Simulation summary

- cadmium(II) oxide in Fm-3m, +2% biaxial strain in the (001) plane, other dimensions held: rev-vdW-DF2 calculated energy band gap 0.00 eV [measured: unstrained CdO (Fm-3m): optical gap = 2.5 eV]